Computed values

r2SCAN+rVV10 gives tBuCOOH adsorbed on β-Si3N4(0001) with 6.0 NH2 and 6.0 NH per nm² (coverage 0.67 per nm², intact) a deformation energy of the surface of 0.16 eV, a deformation energy of the adsorbate of 0.18 eV, an interaction energy of the deformed adsorbate and surface of -1.22 eV and a nonlocal dispersion term of the adsorption energy of -0.29 eV.
r2SCAN + T-matrix and Boltzmann transport predicts that interstitial Cu in 4H-SiC [P63mc] (4H polytype, charge +1, no free-carrier scattering, 1e20 defects/cm³) (remark: this method missed its lab check on dopants that give free carriers; the defect's scattering is probably a little low) has a lattice thermal conductivity at 300 K (perpendicular to c) of 194 W/(m K) and a lattice thermal conductivity at 300 K (along c) of 166 W/(m K).